Computed values

Task: estimate the GGA-PBE result for La2Rh3Cd (P-3m1).
Answer: mass density 9.26 g/cm3, energy relative to competing phases 120 meV per atom, E_coh 4.92 eV per atom and Fermi-level density of states 0.42 per eV per atom

Q: What does r²SCAN give for LuCrSeS (Cm)?
A: The mass density is 6.09 g/cm3, the energy relative to competing phases is 179 meV per atom and the E_coh is 4.73 eV per atom.

Q: What does GGA-PBEsol give for Hf3Ir (I-42m)?
A: The mass density is 15.42 g/cm3 and the Fermi-level density of states is 1.07 per eV per atom.

Q: What does r²SCAN give for sinoite (Si2ON2)?
A: The mass density is 2.80 g/cm3 and the E_coh is 6.18 eV per atom.
As measured, it has a density of 2.84 g/cm³ (sinoite, calculated from X-ray cell).

Q: What does r²SCAN give for Ba4CdGa (P4/mmm)?
A: The mass density is 4.43 g/cm3 and the E_coh is 2.30 eV per atom.

Task: estimate the r²SCAN result for ZrTa3H4 (P2/m).
Answer: mass density 12.35 g/cm3, energy relative to competing phases 102 meV per atom, E_coh 5.13 eV per atom and Fermi-level density of states 0.25 per eV per atom

Q: What does GGA-PBEsol give for Mg5Hg4Sb (P4/mmm)?
A: The mass density is 8.27 g/cm3 and the Fermi-level density of states is 0.33 per eV per atom.

Task: estimate the r²SCAN result for Hg3TiMoO2F8 (Pc).
Answer: mass density 5.94 g/cm3, energy relative to competing phases 2 meV per atom and E_coh 4.04 eV per atom